## tetragonal PbGaAlS4 (space group #125)
DFT (PBEsol) results
elastic-constant Debye temperature T_D: 264.8 K

## monoclinic Cu2ZnSiSSe3 (space group #8), under biaxial strain of +0.8% in the (001) plane
PET-OMat-S+D3(BJ) (machine-learned potential) results
average volume per atom: 20.1 Å³/atom